Calculated properties

Within r2SCAN, TiSi29N40 [Pm] is found to have a ΔE_f of -1.28 eV per atom.

Ag4Cu8WP3S16 [Cm] was studied in r2SCAN (remark: the magnetic order is undecided), where its maximum local magnetic moment equals 0.46 Bohr magnetons, its J_s equals 0.02 T and its energy advantage of parallel spin alignment over the best alternative arrangement equals -3 meV per magnetic atom.